DFT results

CHC(C)NH$_2$_ads on cobalt (0001) by optB88-vdW//rev-vdW-DF2 (remark: the same calculation in rev-vdW-DF2 missed its lab check) => formation energy referenced to gas-phase CH$_4$, NH$_3$ and H$_2$ 3.70 eV
TaH$_3$ on N-terminated ε-TaN(10$\bar{1}$1) by r²SCAN+rVV10//rev-vdW-DF2 (remark: the same calculation in rev-vdW-DF2 missed its lab check) => reaction energy for formation from Ta(s) and H$_2$(g) -1.41 eV
CH$_2$C_ads on platinum (111) by optB88-vdW//rev-vdW-DF2 (remark: the same calculation in rev-vdW-DF2 missed its lab check) => reaction energy of formation from gaseous CH$_4$ and gaseous H$_2$ 1.68 eV
Mo(CH$_3$)Cl$_4$_ads on molybdenum (111) by rev-vdW-DF2 (remark: this method missed its lab check; some starts fell apart, so it may be short-lived) => energy of formation from Mo(s), CH$_4$(g), HCl(g) and H$_2$(g) -6.20 eV